Calculations on MnPd2Cu5 [Pbam] with r2SCAN yield an E$_{form}$ of -0.17 eV per atom. With HSE06, we obtain for Mg$_3$Ti$_9$O$_{20}$ [P1, #1] a computed min. direct gap of 0.94 eV.